Ba2GaSnP [P-1]; r²SCAN; calculated HOMO-LUMO energy gap ΔEHL: 0.071 eV
stannite-type Cu₂CdGeTe₄; HSE06; calculated HOMO-LUMO energy gap ΔEHL: 0.684 eV